{"compound": "Be2Sn2AsP3", "space_group": "C2", "system": "elements: As and Sn", "method": "r²SCAN", "energy cost of the most favourable interchange of one arsenic atom and one tin atom [eV]": 2.16}